DFT results

Compound & Space group & Method & Remark & Formation energy from the elements [eV atom⁻¹] \\
\hline
Zr$_2$MoGe$_2$Si$_4$ & C222, orthorhombic & LDA & doubtful: it includes the strain energy of another functional's geometry & -0.54 \\